First-principles data

According to r²SCAN + spin-orbit coupling + Boltzmann transport with a constant mean free path, ordered Na0.5Li2.5Sn2 (R3m) (r2SCAN-relaxed structure) (remark: the same calculation in r2SCAN missed its lab check) has a low-field ordinary Hall constant at 295 K for a field applied along the a direction (positive if hole-like) of -12.5 ×10⁻¹⁰ m³/C, a low-field ordinary Hall coefficient R_H at 295 K for B ∥ c of -4.33 ×10⁻¹⁰ m³/C and a directional mean of the ordinary Hall coefficient for ω_cτ ≪ 1 at 295 K (R_H < 0 for electrons) of -9.80 ×10⁻¹⁰ m³/C. According to r²SCAN + spin-orbit coupling + Boltzmann transport with a constant mean free path, Hf1 Se1 Si1 (P4/nmm) (r2SCAN-relaxed structure) (remark: the same calculation in r2SCAN missed its lab check; so anisotropic that a polycrystal's value can lie far from the mean) has a low-field ordinary Hall constant at 295 K for a field applied along the a direction (positive if hole-like) of -29.2 ×10⁻¹⁰ m³/C, a low-field ordinary Hall coefficient R_H at 295 K for B ∥ c of 1.96 ×10⁻¹⁰ m³/C and a directional mean of the ordinary Hall coefficient for ω_cτ ≪ 1 at 295 K (R_H < 0 for electrons) of -18.8 ×10⁻¹⁰ m³/C. According to r²SCAN + spin-orbit coupling + Boltzmann transport with a constant mean free path, D019 WIr3 (P6_3/mmc) (r2SCAN-relaxed structure) (remark: the same calculation in r2SCAN missed its lab check; a component's sign depends on the scattering that is assumed) has a low-field ordinary Hall constant at 295 K for a field applied along the a direction (positive if hole-like) of -1.03 ×10⁻¹⁰ m³/C, a low-field ordinary Hall coefficient R_H at 295 K for B ∥ c of 3.11 ×10⁻¹⁰ m³/C and a directional mean of the ordinary Hall coefficient for ω_cτ ≪ 1 at 295 K (R_H < 0 for electrons) of 0.346 ×10⁻¹⁰ m³/C. According to LAK + Boltzmann transport with a constant mean free path, K1 Sn2 (P6_3/mmc) (r2SCAN-relaxed structure) (remark: the same calculation in r2SCAN missed its lab check) has a low-field ordinary Hall constant at 295 K for a field applied along the a direction (positive if hole-like) of 0.101 ×10⁻¹⁰ m³/C, a low-field ordinary Hall coefficient R_H at 295 K for B ∥ c of -4.54 ×10⁻¹⁰ m³/C and a directional mean of the ordinary Hall coefficient for ω_cτ ≪ 1 at 295 K (R_H < 0 for electrons) of -1.45 ×10⁻¹⁰ m³/C. At the r²SCAN + spin-orbit coupling + Boltzmann transport with a constant relaxation time level, LuPtGe (Pnma) (r2SCAN structure, axes b < a < c) (remark: the same calculation in r2SCAN missed its lab check on Hall coefficients for a constant mean free path; so anisotropic that a polycrystal's value can lie far from the mean) shows a low-field ordinary Hall constant at 295 K for a field applied along the a direction (positive if hole-like) of 6.94 ×10⁻¹⁰ m³/C, an ordinary R_H (B ∥ b, B → 0, 295 K) of 1.28 ×10⁻¹⁰ m³/C, a low-field ordinary Hall coefficient R_H at 295 K for B ∥ c of 3.45 ×10⁻¹⁰ m³/C and a directional mean of the ordinary Hall coefficient for ω_cτ ≪ 1 at 295 K (R_H < 0 for electrons) of 3.89 ×10⁻¹⁰ m³/C. According to r²SCAN + Boltzmann transport with electron-phonon scattering, W (remark: this method missed its lab check on Hall coefficients for a constant mean free path) has a 295 K ordinary Hall coeff. (low field, − for electrons, + for holes) of 1.26 ×10⁻¹⁰ m³/C and a phonon-limited Hall mobility μ_H at 295 K of 26 cm² V⁻¹ s⁻¹. At the PBEsol + Boltzmann transport with a constant mean free path level, Ni2 Sn1 Zr2 (P4_2/mnm) (r2SCAN-relaxed structure) (remark: the same calculation in r2SCAN missed its lab check; the mean Hall coefficient's sign depends on the scattering that is assumed) shows a low-field ordinary Hall constant at 295 K for a field applied along the a direction (positive if hole-like) of -3.71 ×10⁻¹⁰ m³/C, a low-field ordinary Hall coefficient R_H at 295 K for B ∥ c of 9.20 ×10⁻¹⁰ m³/C and a directional mean of the ordinary Hall coefficient for ω_cτ ≪ 1 at 295 K (R_H < 0 for electrons) of 0.594 ×10⁻¹⁰ m³/C. According to PBEsol + Boltzmann transport with a constant mean free path, Ca1 Pt1 Si1 (P2_13) (r2SCAN-relaxed structure) (remark: the same calculation in r2SCAN missed its lab check) has a 295 K ordinary Hall coeff. (low field, − for electrons, + for holes) of 8.82 ×10⁻¹⁰ m³/C. At the HSE06 + Boltzmann transport with a constant relaxation time level, Nb3 Sb1 (Pm-3n) (r2SCAN-relaxed structure) (remark: the same calculation in r2SCAN missed its lab check on Hall coefficients for a constant mean free path; the mean Hall coefficient's sign depends on the scattering that is assumed) shows a 295 K ordinary Hall coeff. (low field, − for electrons, + for holes) of -1.74 ×10⁻¹⁰ m³/C. According to HSE06 + Boltzmann transport with a constant relaxation time, Rh3Pb2S2 (R-3m) (r2SCAN structure) (remark: the same calculation in r2SCAN missed its lab check on Hall coefficients for a constant mean free path) has a low-field ordinary Hall constant at 295 K for a field applied along the a direction (positive if hole-like) of -1.73 ×10⁻¹⁰ m³/C, a low-field ordinary Hall coefficient R_H at 295 K for B ∥ c of 0.788 ×10⁻¹⁰ m³/C and a directional mean of the ordinary Hall coefficient for ω_cτ ≪ 1 at 295 K (R_H < 0 for electrons) of -0.893 ×10⁻¹⁰ m³/C. According to r²SCAN + spin-orbit coupling + Boltzmann transport with a constant relaxation time, LaPdSb2 (P4/nmm) (r2SCAN structure) (remark: the same calculation in r2SCAN missed its lab check on Hall coefficients for a constant mean free path; without dispersion, so weakly bound layers or chains may lie too far apart; the mean Hall coefficient's sign depends on the scattering that is assumed; so anisotropic that a polycrystal's value can lie far from the mean) has a low-field ordinary Hall constant at 295 K for a field applied along the a direction (positive if hole-like) of -4.52 ×10⁻¹⁰ m³/C, a low-field ordinary Hall coefficient R_H at 295 K for B ∥ c of -0.871 ×10⁻¹⁰ m³/C and a directional mean of the ordinary Hall coefficient for ω_cτ ≪ 1 at 295 K (R_H < 0 for electrons) of -3.31 ×10⁻¹⁰ m³/C. At the r²SCAN + spin-orbit coupling + Boltzmann transport with a constant mean free path level, B19 MoRh (r²SCAN geometry, b < a < c setting) (remark: the same calculation in r2SCAN missed its lab check; the lattice has imaginary phonons at 295 K in one or more functionals) shows a low-field ordinary Hall constant at 295 K for a field applied along the a direction (positive if hole-like) of 1.74 ×10⁻¹⁰ m³/C, an ordinary R_H (B ∥ b, B → 0, 295 K) of 2.00 ×10⁻¹⁰ m³/C, a low-field ordinary Hall coefficient R_H at 295 K for B ∥ c of 0.633 ×10⁻¹⁰ m³/C and a directional mean of the ordinary Hall coefficient for ω_cτ ≪ 1 at 295 K (R_H < 0 for electrons) of 1.46 ×10⁻¹⁰ m³/C. According to r²SCAN + Boltzmann transport with a constant relaxation time, Ge1 Hf1 Ir1 (Pnma) (r²SCAN geometry, b < a < c setting) (remark: this method missed its lab check on Hall coefficients for a constant mean free path; the mean Hall coefficient's sign depends on the scattering that is assumed) has a low-field ordinary Hall constant at 295 K for a field applied along the a direction (positive if hole-like) of 0.151 ×10⁻¹⁰ m³/C, an ordinary R_H (B ∥ b, B → 0, 295 K) of 1.16 ×10⁻¹⁰ m³/C, a low-field ordinary Hall coefficient R_H at 295 K for B ∥ c of 0.449 ×10⁻¹⁰ m³/C and a directional mean of the ordinary Hall coefficient for ω_cτ ≪ 1 at 295 K (R_H < 0 for electrons) of 0.585 ×10⁻¹⁰ m³/C. At the r²SCAN + Boltzmann transport with a constant relaxation time level, Au2Be (I4/mmm) (r2SCAN structure) (remark: this method missed its lab check on Hall coefficients for a constant mean free path; the mean Hall coefficient's sign depends on the scattering that is assumed) shows a low-field ordinary Hall constant at 295 K for a field applied along the a direction (positive if hole-like) of -0.499 ×10⁻¹⁰ m³/C, a low-field ordinary Hall coefficient R_H at 295 K for B ∥ c of -0.019 ×10⁻¹⁰ m³/C and a directional mean of the ordinary Hall coefficient for ω_cτ ≪ 1 at 295 K (R_H < 0 for electrons) of -0.339 ×10⁻¹⁰ m³/C. At the r²SCAN + spin-orbit coupling + Boltzmann transport with a constant mean free path level, Ge3 Ir2 Lu3 (Cmcm) (relaxed using the r2SCAN functional, a the shortest axis and c the longest) (remark: the same calculation in r2SCAN missed its lab check; the mean Hall coefficient's sign depends on the scattering that is assumed; so anisotropic that a polycrystal's value can lie far from the mean) shows a low-field ordinary Hall constant at 295 K for a field applied along the a direction (positive if hole-like) of -7.33 ×10⁻¹⁰ m³/C, an ordinary R_H (B ∥ b, B → 0, 295 K) of 2.94 ×10⁻¹⁰ m³/C, a low-field ordinary Hall coefficient R_H at 295 K for B ∥ c of 2.32 ×10⁻¹⁰ m³/C and a directional mean of the ordinary Hall coefficient for ω_cτ ≪ 1 at 295 K (R_H < 0 for electrons) of -0.691 ×10⁻¹⁰ m³/C. At the r²SCAN + Boltzmann transport with a constant mean free path level, As1 Hg1 K1 (P6_3/mmc) (r2SCAN-relaxed structure) (remark: this method missed its lab check; without dispersion, so weakly bound layers or chains may lie too far apart; its Fermi surface is small, so slight doping could change this greatly; it has a gap, or nearly one, in some functional, so may be no metal; the mean Hall coefficient's sign depends on the scattering that is assumed; may not be converged; the bands' parts of the mean Hall coefficient nearly cancel, so unequal scattering could change even its sign; so anisotropic that a polycrystal's value can lie far from the mean) shows a low-field ordinary Hall constant at 295 K for a field applied along the a direction (positive if hole-like) of 511 ×10⁻¹⁰ m³/C, a low-field ordinary Hall coefficient R_H at 295 K for B ∥ c of -513 ×10⁻¹⁰ m³/C and a directional mean of the ordinary Hall coefficient for ω_cτ ≪ 1 at 295 K (R_H < 0 for electrons) of 170 ×10⁻¹⁰ m³/C. At the HSE06 + Boltzmann transport with a constant relaxation time level, Na2Li5Sn4 (R-3m) (r2SCAN structure) (remark: the same calculation in r2SCAN missed its lab check on Hall coefficients for a constant mean free path; so anisotropic that a polycrystal's value can lie far from the mean; numerically unsure, as it hardly conducts in one direction) shows a low-field ordinary Hall constant at 295 K for a field applied along the a direction (positive if hole-like) of -0.063 ×10⁻¹⁰ m³/C, a low-field ordinary Hall coefficient R_H at 295 K for B ∥ c of -2.01 ×10⁻¹⁰ m³/C and a directional mean of the ordinary Hall coefficient for ω_cτ ≪ 1 at 295 K (R_H < 0 for electrons) of -0.712 ×10⁻¹⁰ m³/C. According to PBEsol + Boltzmann transport with a constant relaxation time, Pt2 Sn1 Y1 (P6_3/mmc) (r2SCAN-relaxed structure) (remark: the same calculation in r2SCAN missed its lab check on Hall coefficients for a constant mean free path; so anisotropic that a polycrystal's value can lie far from the mean) has a low-field ordinary Hall constant at 295 K for a field applied along the a direction (positive if hole-like) of 1.54 ×10⁻¹⁰ m³/C, a low-field ordinary Hall coefficient R_H at 295 K for B ∥ c of 5.82 ×10⁻¹⁰ m³/C and a directional mean of the ordinary Hall coefficient for ω_cτ ≪ 1 at 295 K (R_H < 0 for electrons) of 2.97 ×10⁻¹⁰ m³/C. At the HSE06 + Boltzmann transport with a constant mean free path level, Y3InC (Pm-3m) (r2SCAN structure) (remark: the same calculation in r2SCAN missed its lab check; its Fermi surface is small, so slight doping could change this greatly) shows a 295 K ordinary Hall coeff. (low field, − for electrons, + for holes) of -201 ×10⁻¹⁰ m³/C. According to r²SCAN + spin-orbit coupling + Boltzmann transport with a constant mean free path, Cu1 Hf4 P1 (P4/mcc) (r2SCAN-relaxed structure) (remark: the same calculation in r2SCAN missed its lab check) has a low-field ordinary Hall constant at 295 K for a field applied along the a direction (positive if hole-like) of 2.72 ×10⁻¹⁰ m³/C, a low-field ordinary Hall coefficient R_H at 295 K for B ∥ c of 2.71 ×10⁻¹⁰ m³/C and a directional mean of the ordinary Hall coefficient for ω_cτ ≪ 1 at 295 K (R_H < 0 for electrons) of 2.72 ×10⁻¹⁰ m³/C. At the r²SCAN + spin-orbit coupling + Boltzmann transport with a constant mean free path level, As7 Ni12 Y2 (P-6) (r2SCAN-relaxed structure) (remark: the same calculation in r2SCAN missed its lab check; so anisotropic that a polycrystal's value can lie far from the mean) shows a low-field ordinary Hall constant at 295 K for a field applied along the a direction (positive if hole-like) of 5.93 ×10⁻¹⁰ m³/C, a low-field ordinary Hall coefficient R_H at 295 K for B ∥ c of 11.3 ×10⁻¹⁰ m³/C and a directional mean of the ordinary Hall coefficient for ω_cτ ≪ 1 at 295 K (R_H < 0 for electrons) of 7.72 ×10⁻¹⁰ m³/C. According to r²SCAN + Boltzmann transport with a constant relaxation time, BaPt4Ge12 (Im-3) (r2SCAN structure) (remark: this method missed its lab check on Hall coefficients for a constant mean free path) has a 295 K ordinary Hall coeff. (low field, − for electrons, + for holes) of 3.37 ×10⁻¹⁰ m³/C. At the LAK + Boltzmann transport with a constant relaxation time level, Al3 Pd5 (Pbam) (relaxed using the r2SCAN functional, c the shortest axis and b the longest) (remark: the same calculation in r2SCAN missed its lab check on Hall coefficients for a constant mean free path; a component's sign depends on the scattering that is assumed) shows a low-field ordinary Hall constant at 295 K for a field applied along the a direction (positive if hole-like) of 0.271 ×10⁻¹⁰ m³/C, an ordinary R_H (B ∥ b, B → 0, 295 K) of -1.67 ×10⁻¹⁰ m³/C, a low-field ordinary Hall coefficient R_H at 295 K for B ∥ c of -3.09 ×10⁻¹⁰ m³/C and a directional mean of the ordinary Hall coefficient for ω_cτ ≪ 1 at 295 K (R_H < 0 for electrons) of -1.50 ×10⁻¹⁰ m³/C. At the PBEsol + Boltzmann transport with a constant relaxation time level, N1 Ni3 (P6_322) (r2SCAN-relaxed structure) (remark: the same calculation in r2SCAN missed its lab check on Hall coefficients for a constant mean free path; so anisotropic that a polycrystal's value can lie far from the mean) shows a low-field ordinary Hall constant at 295 K for a field applied along the a direction (positive if hole-like) of 0.359 ×10⁻¹⁰ m³/C, a low-field ordinary Hall coefficient R_H at 295 K for B ∥ c of 5.20 ×10⁻¹⁰ m³/C and a directional mean of the ordinary Hall coefficient for ω_cτ ≪ 1 at 295 K (R_H < 0 for electrons) of 1.97 ×10⁻¹⁰ m³/C. At the r²SCAN + spin-orbit coupling + Boltzmann transport with a constant relaxation time level, Bi1 Ni2 Y5 (I4/mcm) (r2SCAN-relaxed structure) (remark: the same calculation in r2SCAN missed its lab check on Hall coefficients for a constant mean free path) shows a low-field ordinary Hall constant at 295 K for a field applied along the a direction (positive if hole-like) of 8.81 ×10⁻¹⁰ m³/C, a low-field ordinary Hall coefficient R_H at 295 K for B ∥ c of -8.68 ×10⁻¹⁰ m³/C and a directional mean of the ordinary Hall coefficient for ω_cτ ≪ 1 at 295 K (R_H < 0 for electrons) of 2.98 ×10⁻¹⁰ m³/C. According to PBEsol + Boltzmann transport with electron-phonon scattering, Al1 B2 (P6/mmm) (remark: the same calculation in r2SCAN missed its lab check on Hall coefficients for a constant mean free path) has a low-field ordinary Hall constant at 295 K for a field applied along the a direction (positive if hole-like) of -1.68 ×10⁻¹⁰ m³/C, a low-field ordinary Hall coefficient R_H at 295 K for B ∥ c of 0.058 ×10⁻¹⁰ m³/C, a directional mean of the ordinary Hall coefficient for ω_cτ ≪ 1 at 295 K (R_H < 0 for electrons) of -1.10 ×10⁻¹⁰ m³/C and a Hall mobility μ_H limited by electron-phonon scattering (T = 295 K, from orientationally averaged quantities) of 31 cm² V⁻¹ s⁻¹. At the r²SCAN + Boltzmann transport with a constant mean free path level, Pd5AgP (P4/mmm) (r2SCAN structure) (remark: this method missed its lab check; the bands' parts of the mean Hall coefficient nearly cancel, so unequal scattering could change even its sign) shows a low-field ordinary Hall constant at 295 K for a field applied along the a direction (positive if hole-like) of -2.37 ×10⁻¹⁰ m³/C, a low-field ordinary Hall coefficient R_H at 295 K for B ∥ c of -0.184 ×10⁻¹⁰ m³/C and a directional mean of the ordinary Hall coefficient for ω_cτ ≪ 1 at 295 K (R_H < 0 for electrons) of -1.64 ×10⁻¹⁰ m³/C. According to r²SCAN + Boltzmann transport with a constant mean free path, Li7 Pb2 (P-3m1) (r2SCAN-relaxed structure) (remark: this method missed its lab check; so anisotropic that a polycrystal's value can lie far from the mean) has a low-field ordinary Hall constant at 295 K for a field applied along the a direction (positive if hole-like) of 9.64 ×10⁻¹⁰ m³/C, a low-field ordinary Hall coefficient R_H at 295 K for B ∥ c of 8.42 ×10⁻¹⁰ m³/C and a directional mean of the ordinary Hall coefficient for ω_cτ ≪ 1 at 295 K (R_H < 0 for electrons) of 9.23 ×10⁻¹⁰ m³/C. According to r²SCAN + spin-orbit coupling + Boltzmann transport with a constant relaxation time, Lu5Pb3 (P63/mcm) (r2SCAN structure) (remark: the same calculation in r2SCAN missed its lab check on Hall coefficients for a constant mean free path) has a low-field ordinary Hall constant at 295 K for a field applied along the a direction (positive if hole-like) of -27.2 ×10⁻¹⁰ m³/C, a low-field ordinary Hall coefficient R_H at 295 K for B ∥ c of -4.30 ×10⁻¹⁰ m³/C and a directional mean of the ordinary Hall coefficient for ω_cτ ≪ 1 at 295 K (R_H < 0 for electrons) of -19.5 ×10⁻¹⁰ m³/C. At the r²SCAN + Boltzmann transport with a constant relaxation time level, In1 La1 Rh1 (P-62m) (r2SCAN-relaxed structure) (remark: this method missed its lab check on Hall coefficients for a constant mean free path; a component's sign depends on the scattering that is assumed) shows a low-field ordinary Hall constant at 295 K for a field applied along the a direction (positive if hole-like) of -2.56 ×10⁻¹⁰ m³/C, a low-field ordinary Hall coefficient R_H at 295 K for B ∥ c of -3.67 ×10⁻¹⁰ m³/C and a directional mean of the ordinary Hall coefficient for ω_cτ ≪ 1 at 295 K (R_H < 0 for electrons) of -2.93 ×10⁻¹⁰ m³/C. According to LAK + Boltzmann transport with a constant relaxation time, NbNiAs (Pnma) (r2SCAN structure, axes b < a < c) (remark: the same calculation in r2SCAN missed its lab check on Hall coefficients for a constant mean free path) has a low-field ordinary Hall constant at 295 K for a field applied along the a direction (positive if hole-like) of 13.1 ×10⁻¹⁰ m³/C, an ordinary R_H (B ∥ b, B → 0, 295 K) of 31.3 ×10⁻¹⁰ m³/C, a low-field ordinary Hall coefficient R_H at 295 K for B ∥ c of -22.3 ×10⁻¹⁰ m³/C and a directional mean of the ordinary Hall coefficient for ω_cτ ≪ 1 at 295 K (R_H < 0 for electrons) of 7.39 ×10⁻¹⁰ m³/C. According to PBEsol + Boltzmann transport with a constant mean free path, Ca1 In1 Pt1 (Pnma) (r²SCAN geometry, b < a < c setting) (remark: the same calculation in r2SCAN missed its lab check; so anisotropic that a polycrystal's value can lie far from the mean) has a low-field ordinary Hall constant at 295 K for a field applied along the a direction (positive if hole-like) of 3.30 ×10⁻¹⁰ m³/C, an ordinary R_H (B ∥ b, B → 0, 295 K) of -2.81 ×10⁻¹⁰ m³/C, a low-field ordinary Hall coefficient R_H at 295 K for B ∥ c of 2.31 ×10⁻¹⁰ m³/C and a directional mean of the ordinary Hall coefficient for ω_cτ ≪ 1 at 295 K (R_H < 0 for electrons) of 0.933 ×10⁻¹⁰ m³/C.